## amorphous indium gallium zinc oxide with an atomic ratio of In:Ga:Zn = 10:1:1, In atom (bonded to 6 O; 3.50 Å from the defect) at interstitial H (charge -1; as H on metal; nearest metals In at 1.9 Å, In at 2.1 Å, Ga at 2.3 Å, Ga at 2.6 Å and In at 2.8 Å)
DFT (r2SCAN) results
remark: not checked against measurements; a learned potential made the glass; usually not the lowest form at this charge; without the cell's charged background, about 0.2 eV higher per unit of positive charge; with the core hole its sign may differ
initial-state In 1s binding-energy shift (relative to its element's mean in the defect-free film): -0.29 eV
initial-state In 1s binding-energy shift (relative to the same atom without the defect): 0.07 eV

## GaP (F-43m) with 6.25% of the P atoms replaced by Si (1.5×10²¹ cm⁻³), neutral dopants arranged periodically, fixed undoped r2SCAN cell, without spin-orbit interaction
HSE06 on r²SCAN geometries results
remark: this method missed its lab check
optical effective mass (undoped host with as many holes in rigid bands): 0.475 m_e
unscreened plasma energy (undoped host with as many holes in rigid bands): 2.12 eV

## cubic In2O3, Os_In, charge +3, spin 1, on the In site with 6 O at a mean 2.19 Å, about C2 symmetry, nucleus: Os with 6 O at 1.85 to 2.08 Å, part of the defect and with the most spin
DD-PBE0 on HSE06 geometries results
net spin on the atom (in its Voronoi cell): 1.298 electrons

## clean Pt(111), reaction Ta(NMe2)5 → Ta(NMe2)4* + NMe2* (dissociative adsorption), 1.07 nm² surface cell
RPBE//r²SCAN+rVV10 results
remark: not checked against measurements; a structure isn't fully relaxed; its electronic state is in doubt
reaction energy (from the separated reactants to the product, at the best site found): 1.60 eV

## Si vacancy near the interface of SiO2 on Si(001) under 1.5% biaxial tension, 4-fold Si-coordinated site in Si, 2.1 Å away from interface 1, EF = EV(Si), μ from elemental Si
DFT (r2SCAN) results
remark: one site in one model; the defect moves or rebonds away from this site; includes a wider rearrangement of the stack; its rebonding leaves an atom further out short of a bond; not checked against measurements
formation energy (charge -1): 2.42 eV

## hexagonal La2O3, C_O, total magnetic moment 1 μB for q = +3 and 2 μB for q = +2, metastable configuration at q = +2
HISS + one-dimensional multiphonon theory with HSE06 coupling results
remark: one charge is never the lowest (negative U); a lower electronic state was found; the carrier changes its orbital on the way; from an extrapolated curve; near or past the s-wave limit, so it only shows fast capture; such values missed their lab check badly, and real capture can be far faster
direct multiphonon capture cross-section at 300 K (electron capture at charge +3): 2.5e-13 cm²

## gas-phase dissociation Mo(vtms)(CO)4 → Mo(vtms)(CO)3 + CO, vtms: vinyltrimethylsilane
r²SCAN-D4//ωB97X-D3(BJ) results
remark: not checked against measurements; a structure keeps a stray imaginary mode
bond dissociation energy at 0 K: 1.39 eV

## interstitial O near the interface of HfO2/SiO2 on Si(001) (model 2), 3.2 Å into the amorphous HfO2 from interface 3, the second interface of SiO2 with HfO2, bonded to 1 Hf + 1 Si at charge -2, Fermi level at the VBM of Si, against O2 molecules
HISS results
remark: one site in one model; includes a wider rearrangement of the stack; the defect moves or rebonds away from this site; not checked against measurements
formation energy (charge -2): -1.99 eV

## the reactant complex of the gas-phase insertion AlH(CH3)2 + GeH2 → Al(GeH3)(CH3)2, singlet
PW6B95-D3(BJ)//ωB97X-D3(BJ) results
remark: not checked against measurements
enthalpy at 298 K relative to the separated reactants: -127.9 kJ/mol

## hydroxylated α-cristobalite SiO2(101) (single silanols, 4.9 OH/nm²), gain peak (mostly the bend of OH bonded to Hf and Si) in the infrared difference spectrum (after less before, reacting groups only, field normal to the surface, 20 cm-1 line width) of the step O-HfCl3* + HCOOH → O-HfCl2(O2CH)* + HCl (earlier: HfCl4 binds at O-H and loses Cl as HCl), cell area 1.6 nm²
r²SCAN+rVV10 results
remark: such values missed their lab check in r2SCAN+rVV10; the product may have lower forms
harmonic wavenumber: 1117 cm-1

## MFM capacitor at 0 V (ferroelectric: tetragonal P4mm PbTiO3 (001), both electrodes: Au (001)), TiO2-terminated bottom, PbO-terminated top, 16 cation monolayers, fcc Au electrodes strained to match the film, abrupt single-domain supercell, polarization pointing toward the top electrode
PBEsol on r²SCAN+rVV10 geometries results
remark: the same calculation in HSE06 missed its lab check; the electrode is strained by up to 5.7%; a band edge may be pinned at the Fermi level
electron barrier (interface that the polarization points away from): 1.00 eV
electron barrier (interface that the polarization points toward): 0.28 eV
hole barrier (interface that the polarization points away from): 0.65 eV
hole barrier (interface that the polarization points toward): 1.37 eV

## TaB2 (space group P6/mmm), Mn migration by the interstitial mechanism
DFT (r2SCAN) results
remark: not checked against measurements; the ideal crystal is unstable in this method
migration barrier (within the (001) plane): 2.71 eV
migration barrier (in all three dimensions): 3.29 eV
solution energy at the highest saddle (against bulk Mn): 8.22 eV
energy of the true interstitial above the lowest form, where it takes a host atom's site: 2.44 eV
migration barrier as a true interstitial, never resting on a host atom's site: 0.27 eV